DFT results

| formula | symmetry | functional | remark | energy of mixing ΔE_mix (reference states: Ni₃Ge and Ni₃Zn, both in space group Pm3̄m) [meV/atom] |
|---|---|---|---|---|
| Ni12ZnGe3 | Im-3m | r²SCAN | doubtful: it includes the strain energy of another functional's geometry | -1.125 |